DFT results

low-density amorphous structure of InGaZnO₄ at 5.24 grams per cubic centimetre, O atom (bonded to 2 In and 1 Zn; to 1 In and 2 Zn without the defect; 2.77 Å from the defect) at an O vacancy holding one H (charge -1; as H on metal; the missing O was bonded to 1 In and 2 Zn; nearest metals In at 1.7 Å, Zn at 1.8 Å, Zn at 1.9 Å, Zn at 2.5 Å and Zn at 3.2 Å) by r2SCAN (remark: not checked against measurements; a learned potential made the glass; metals trap two of the electrons, and in HSE06 such forms are almost never as stable as charge +1; without the cell's charged background, about 0.2 eV higher per unit of positive charge; with the core hole its sign may differ) -> initial-state O 1s binding-energy shift (relative to its element's mean in the defect-free film) -0.15 eV, initial-state O 1s binding-energy shift (relative to the same atom without the defect) 0.08 eV
gaseous Ga(CH2tBu)Cl2, name: dichloro(neopentyl)gallium by r2SCAN-D4//ωB97X-D3(BJ) (remark: this method's mean absolute error is over its lab check's limit) -> vertical ionization energy 9.73 eV
aqueous cleavage of the Si-O bond of Si(OH)2-O in the ring Si(OH)2O(SiH2O)3 (a cluster model of SiO2) by OH⁻, 3 additional explicit water molecules, 1 M etchant, associative mechanism by ωB97M-V/C-PCM//B3LYP-D4 (remark: this method missed its lab check; the change with temperature is unreliable) -> log10 of the Eyring rate per bond in s⁻¹ (80 °C, 1 mol/L of etchant) 3.9
gaseous Ti(C5Me5)(OMe), name: methoxo(pentamethylcyclopentadienyl)titanium by B2GP-PLYP-D3(BJ)//ωB97X-D3(BJ) (remark: not checked against measurements) -> vertical ionization energy 5.50 eV, adiabatic ionization energy 5.42 eV
antipolar orthorhombic (Pbca) Hf0.5Zr0.5O2 with Ge on 3.12% of the cation sites and uncompensated vacancies on 1.56% of the O sites, stress-free, one quasi-random Zr16Hf15GeO63 cell by r2SCAN+rVV10 (remark: not checked against measurements) -> energy relative to the polar Pca21 phase -7.8 meV per formula unit
SiH3(NMe2) adsorbed on fluorinated wurtzite ZnO(10-10), with 11.9 F per nm², coverage 0.75 per nm², reacted: split into SiC2H8N (on O) and H (on Zn), 1 Si-H bond opened by rev-vdW-DF2//r2SCAN+rVV10 (remark: not checked against measurements; the surface is metastable, as it has a lower form; other products may be lower) -> reactive adsorption energy from the gas (negative if exothermic) -1.28 eV
RuSb (Pnma) by r2SCAN + spin-orbit coupling + Boltzmann transport (remark: the same calculation in r2SCAN missed its lab check; the mean free path is too short for Boltzmann transport to be reliable) -> phonon-limited resistivity at 373 K (along a) 132 μΩ cm, phonon-limited resistivity at 373 K (along b) 46.6 μΩ cm, phonon-limited resistivity at 373 K (along c) 96.2 μΩ cm, phonon-limited resistivity at 373 K (averaged over directions) 76.1 μΩ cm
P21/c HfO₂, epitaxially strained to the (101) plane of the polar phase at -2% biaxial strain, in its own lowest-energy orientation by LDA (remark: not checked against measurements; the monoclinic phase is strongly distorted) -> energy relative to the polar Pca21 film 41.7 meV per formula unit
gas-phase reaction TiF4 + NH3 → TiF3(NH2) + HF by PBE0-D3(BJ) (remark: not checked against measurements; the saddle lies below the separated products; the barrier from the reactants' complex may be much higher) -> activation enthalpy at 298 K (one step, from separated reactants) 70.6 kJ/mol, activation entropy at 298 K and 1 bar (one step, from separated reactants) -132 J/(mol K)
SiF₄* → SiF₃* + F* on the Si-terminated C54-TiSi₂(111) surface by RPBE//rev-vdW-DF2 (remark: not checked against measurements) -> reaction energy (each species adsorbed separately) 0.07 eV
diamond cubic elemental silicon, Ba substitutional (Ba_{Si}), each chemical potential set to the energy per atom of the pure element by rev-vdW-DF2 with HSE06 band edges (remark: not converged with the cell's size; not checked against measurements) -> formation energy with Fermi level in mid gap 3.09 eV, most stable charge with Fermi level in mid gap 0.00 e
adsorbed CH₃CH(CH₃)O on the N/Ti-terminated (100) surface of TiN, simulation cell of 1.07 nm² in the surface plane by optB88-vdW//rev-vdW-DF2 (remark: not checked against measurements) -> mean formation energy per adsorbate (0.9 per nm², against CH4(g), H2O(g) and H2(g)) 0.64 eV, mean formation energy per adsorbate (3.7 per nm², against CH4(g), H2O(g) and H2(g)) 0.44 eV, mean formation energy per adsorbate (4.7 per nm², against CH4(g), H2O(g) and H2(g)) 0.53 eV, mean formation energy per adsorbate (5.6 per nm², against CH4(g), H2O(g) and H2(g)) 0.69 eV, mean formation energy per adsorbate (6.5 per nm², against CH4(g), H2O(g) and H2(g)) 1.05 eV
[TiO(H₂O)₅]^2+ + HF <=> [TiF(OH)(H₂O)₄]^2+ + H₂O (aqueous) by LC-ωPBE-D3(BJ)/SMD//B3LYP-D4 with no outer waters (remark: not checked against measurements, and ωB97M-V/SMD's mean absolute error on binding constants is 8.1 log units) -> log10 of the equilibrium constant at 25 °C 3.3
Σ3 (111)[1-10] symmetric tilt grain boundary in fluorite CoSi2 by RPBE (remark: not checked against measurements; may include another fault beside the boundary; a lower structure may exist) -> grain boundary energy 0.838 J/m²
second activated complex formed as HF acts with H₃O⁺ to break the Si–O bond of SiF₃-OSiF₃ (a cluster mimicking SiO₂) in aqueous solution, 3 further explicit waters, etchant at 1 mol/L, its parts already together, associative path; at this point: Si-O forms by ωB97M-V/SMD//B3LYP-D4 -> Si-O Wiberg bond order (bond to the leaving group) 0.60, intrinsic atomic orbital charge on the central Si 2.06 e, intrinsic atomic orbital charge on the leaving O -1.02 e, Si-O Wiberg bond order (forming bond) 0.05
gas-phase DEA channel Cu(NH₂)₂ + e⁻ → Cu(NH₂)⁻ + NH₂ by B2GP-PLYP-D3(BJ)//ωB97X-D3(BJ) (remark: not checked against measurements; the double hybrid and the other functionals disagree) -> thermochemical threshold energy at 0 K 1.24 eV
ScIr3B (Pm-3m), r2SCAN structure by HSE06 + Boltzmann transport with a constant mean free path (remark: not checked against measurements) -> transverse orbital magnetoresistance Δρ/ρ (averaged over three axes, with field times mean free path at 100 T nm) 0.33 %, transverse orbital magnetoresistance Δρ/ρ (averaged over three axes, with field times mean free path at 1000 T nm) 19 %, longitudinal orbital magnetoresistance Δρ/ρ (averaged over three axes, with field times mean free path at 100 T nm) 0.33 %, longitudinal orbital magnetoresistance Δρ/ρ (averaged over three axes, with field times mean free path at 1000 T nm) 18 %
amorphous Si₃N₄ with 4.3×10¹⁴ cm⁻² NH₂ and 4.3×10¹⁴ cm⁻² NH, reaction N-H* + WCl5 → N-WCl4* + HCl at a full inhibitor layer of acetic acid (bound by AcOH + NH2* → C2H3O2* + NH3; 4.3 per nm²), lateral cell area: 1.16 nm² by r2SCAN+rVV10 (remark: one patch of a glass that a learned potential made; the slab has a lower form) -> Bader charge of the reacting N atom at the transition state -1.92 e, Bader charge of the reacting H atom at the transition state 0.43 e, Bader charge of the reacting W atom at the transition state 2.32 e, Bader charge of the reacting Cl atom at the transition state -0.44 e
the reactant complex of the gas-phase oxidative addition CuCp + Si2H6 → Cu(SiH3)2Cp, singlet by ωB97X-D3(BJ) -> Si-Si distance (bond that the reaction breaks) 2.33 Å, Si-Si Mayer bond order (bond that the reaction breaks) 0.91, Cu-Si distance (shorter bond that the reaction forms) 2.35 Å, Cu-Si Mayer bond order (shorter bond that the reaction forms) 0.55, Cu-Si distance (longer bond that the reaction forms) 3.18 Å, Cu-Si Mayer bond order (longer bond that the reaction forms) 0.06
freestanding (011)-oriented Hf₀.₅Zr₀.₅O₂ thin film 8 cation layers thick, cut from the ferroelectric orthorhombic Pca2_1 phase, polar along c, Hf and Zr ordered in alternate layers, after adsorption of 3 HF on each face of the 37 Å² cell by r2SCAN+rVV10 (remark: not checked against measurements) -> effective coordination number in cation layer 7 (counted from the polarization's positive face) 6.6, effective coordination number in cation layer 8 (counted from the polarization's positive face) 6.5
gaseous Ni(dmp)2, dmp: 3-dimethylaminopropyl by PBE0-D3(BJ) -> dipole moment 5.11 D, HOMO energy -4.61 eV, calculated HOMO-LUMO gap 4.25 eV, zero-point energy 886.9 kJ/mol, standard entropy at 298 K 502 J/(mol K), harmonic wavenumber of the strongest infrared band 3015 cm-1
gaseous GeBr by PBE0-D3(BJ) -> Ge-Br distance (centre to ligand) 2.321 Å, intrinsic atomic orbital charge on the central Ge 0.22 e, Bader charge on the central Ge 0.50 e
solid Sr(C14H23)2(thf) (C14H23 has SMILES CC(C)c1cc(C(C)C)c(C(C)C)[cH-]1), molecular crystal in the C2/c structure, primitive cell of 2 formula units by rev-vdW-DF2 -> mean Sr-O bond length 2.570 Å, mean Sr-C bond length 2.837 Å, shortest intermolecular H-H contact 2.11 Å, shortest intermolecular C-H contact 2.86 Å, shortest intermolecular C-C contact 3.72 Å
bare (110) face of tungsten, reaction MoCl5 → MoCl4* + Cl* at a full inhibitor layer of pyrrole (bound by pyrrole → C4H4N* + ½ H2; 4.7 per nm²), lateral cell area 1.48 nm², under 10 Pa of gas by transition-state theory on r2SCAN+rVV10 (remark: not checked against measurements; each molecule is taken to wait as the bound ion; from a constrained structure, not a true saddle; the adsorbed precursor is ionized, so this holds only at about one per cell; the top may be a constrained point on the way into the layer; with estimated vibrations) -> log10 of the prefactor of the reaction from the adsorbed state in s⁻¹ (400 °C) 11.4, log10 of the rate constant of the reaction from the adsorbed state in s⁻¹ (400 °C) 0.2
zinc-blende indium(III) arsenide (#216), Cr at the In position (Cr_{In}) by DD-RSH-CAM -> distance from the Cr atom to its nearest neighbour, As (charge 0) 2.52 Å, displacement of the Cr atom from the lattice site (charge 0) 0.03 Å, distance from the Cr atom to its nearest neighbour, As (charge -1) 2.53 Å, displacement of the Cr atom from the lattice site (charge -1) 0.05 Å
gas-phase reaction [Li(NEtMe)]2 → 2 Li(NEtMe) by r2SCAN-D4//PBE0-D3(BJ) (remark: not checked against measurements) -> dissociation enthalpy at 298 K 214.9 kJ/mol
Ga dangling bond back-bonded to three N atoms near the interface of Si₃N₄ on the polar faces of Al₀.₂₅Ga₀.₇₅N, 0.6 Å into the Al0.25Ga0.75N from interface 1, the metal face, (0001), of Al0.25Ga0.75N against Si3N4, total charge 0, reaction: Ga• + H2O → Ga-OH + H by LC-ωPBE (remark: one path at one site in one model; the bonds that change differ from those named; a higher saddle may be missing; not checked against measurements) -> energy of the transition state relative to the neutral dangling bond alone and H2O in the gas 0.73 eV
hexagonal Rh₅Y (#191) by r2SCAN + spin-orbit coupling (remark: not checked against measurements; the lattice has imaginary phonons at 295 K in one or more functionals) -> Fermi surface area summed over both spins 38.4 Å⁻², mean Fermi velocity 4.06 ×10⁵ m/s, density of states at the Fermi level 1.16 states/(eV atom)
a-In–Ga–Zn–O with cation ratio In:Ga:Zn = 3:1:1, Ga atom (bonded to 5 O; 3.23 Å from the defect) at an O vacancy holding one H (charge -1; as H on metal; the missing O was bonded to 2 In and 2 Zn; nearest metals Ga at 1.6 Å, In at 1.6 Å, Zn at 2.1 Å, Ga at 3.2 Å and Zn at 3.4 Å) by LAK on r2SCAN geometries (remark: such values missed their lab check; a learned potential made the glass; it may ionize in a larger cell; metals trap two of the electrons, and in HSE06 such forms are almost never as stable as charge +1) -> quadrupole coupling C_Q of ⁷¹Ga -15.8 MHz
aqueous [Cu(NH₃)₂]⁺ ion, linear, spin multiplicity 1 by ωB97M-V/SMD//B3LYP-D4 with no outer waters -> intrinsic atomic orbital charge on Cu 0.69 e, mean intrinsic atomic orbital charge per ammonia ligand 0.16 e, intrinsic atomic orbital charge on the most positive H 0.345 e
AlClI₃ adsorbed on the Al/Ir-terminated IrAl(110) surface by rev-vdW-DF2 (remark: a bond is so stretched that an adsorbate may be little more than its pieces; some starts fell apart, so it may be short-lived) -> shortest bond from adsorbate Al to surface Ir 2.55 Å, shortest bond from adsorbate Al to surface Al 2.89 Å, shortest bond from adsorbate I to surface Ir 2.74 Å, shortest bond from adsorbate I to surface Al 2.93 Å, Al-Cl bond length within the adsorbate 2.15 Å, Al-I bond length within the adsorbate 2.57 Å
Sc-doped layered hexagonal GaN (8.33% of cation sites, layers held flat), film constrained in plane to the (0001) net of the wurtzite phase, equibiaxial strain +3%, alloy modeled by one Ga₄₄Sc₄N₄₈ SQS by r2SCAN+rVV10 (remark: not checked against measurements) -> energy relative to the wurtzite film 368.1 meV per formula unit